Calculated properties

crystal & symmetry & system & theory & remark & harmonic mean of the directional hole effective masses [m_e] \\
\hline
BiLi$_{6}$RbO$_{6}$ & R-3m, No. 166 & - & mBJ & doubtful & 1.587 \\
Al$_{3}$Ga$_{3}$In$_{2}$N$_{8}$ & Cm, No. 8 & - & PBE & - & 0.528 \\
TiBi$_{2}$PbO$_{6}$ & R32, No. 155 & at a pressure of 6 GPa & PBE & - & 0.659 \\
SnHfGeSi$_{3}$N$_{8}$ & Pm, No. 6 & at a pressure of 3 GPa & WC & doubtful & 1.503 \\